Formula	Space group	System	Method	Result
KNaMgBr₂Cl₂	Pnma	-	DD-r2SCANH with spin-orbit coupling	energy by which the lowest direct gap exceeds the band gap with the DD-r2SCANH functional 0.00 eV
K4In3GaP4	Pm	-	DFT (r2SCAN)	compression modulus 31 GPa
K₃Ga₃Sn₁₂Ge₈	Pm3̄n	temperature: 300, mass of: K, mass: 30.0	Boltzmann equation in r2SCAN, with K's mass set to 30	Tr(κph)/3 at T = 300 K from the phonon Boltzmann equation at the r2SCAN level, with one atomic species assigned a different mass 1.37 W/m·K; phonon thermal conductivity κph in the highest-κ direction at 300 K, from the Boltzmann equation with r2SCAN and a modified mass for one element 1.37 W/m·K; κ_lat along the lowest-conductivity axis (T = 300 K, BTE, r²SCAN, mass of one atomic species changed) 1.37 W/m·K; κ_lat anisotropy ratio (max/min) at 300 K from the r2SCAN phonon BTE with mass substitution on a single element 1.00; mean phonon thermal conductivity of the isotopically pure crystal at 300 K from the Boltzmann transport equation in r2SCAN, with the mass of one element altered 1.38 W/m·K; mean relative phonon linewidth at 300 K (BTE, r2SCAN, one element's mass changed) 3.75 %
MgBeSi₂As₄	I4̄2m	temperature: 300	DFT (r2SCAN)	lattice thermal conductivity κL in the c direction at 300 K from the phonon BTE with the r2SCAN functional 31.74 W/m·K
CoAuO₂	P6₃/mmc	-	r2SCAN+U	ρ_calc 10.88 g/cm³; signed distance to the hull of all other phases (positive above) -37 meV per atom
SnSi₇N₁₀	P2₁/m	-	hybrid DFT (HSE06)	theoretical Eg 2.00 eV
CrVO3	R3c	double counting: following, bands: r2scan, kelvin: 600, wavelength: 633	r2SCAN+DMFT at 600 K with no U on the anions	633 nm optical reflectivity within DMFT 22 %; optical absorption coefficient α at λ = 633 nm (DMFT) 12.9 per μm; photon energy at α = 5 × 10⁴ cm⁻¹ for an insulator in DMFT 0.7 eV; DMFT solar absorptance of an insulating film 200 nm thick 87 %
Li2CuTaTe4	P-42m	-	DFT (r2SCAN)	mean atomic volume 32.5 A^3/atom